## tetragonal B2PAs(110) surface in I-42d, 8.2 Å thick
r2SCAN meta-GGA results
computed energy band gap: 0.80 eV

## HfTaGe in P4/nmm, (001) surface, 22.2 Å film
HSE06 hybrid DFT results
computed energy band gap: 0.00 eV

## CoSb2O3Br2 in P-1
HSE06 hybrid DFT results
remark: not the ground state
computed energy band gap: 3.40 eV

## langasite-type Sr3Al3Si2NbO14
HSE06 hybrid DFT results
computed energy band gap: 5.66 eV

## monoclinic CsLiCd3O4(010) surface in Cm, 3.7 Å thick
HSE06 hybrid DFT results
computed energy band gap: 2.48 eV

## GaAlGe in F-43m
HSE06 hybrid DFT results
computed energy band gap: 0.00 eV

## tetragonal Sc5Ir4In(110) surface in P4/mmm, 8.8 Å thick
vdW-DF3-opt1 results
computed energy band gap: 0.00 eV

## monoclinic Sb3AsSe6 in P2_1/m, sheet, 2-layer slab
HSE06+D3 results
computed energy band gap: 0.83 eV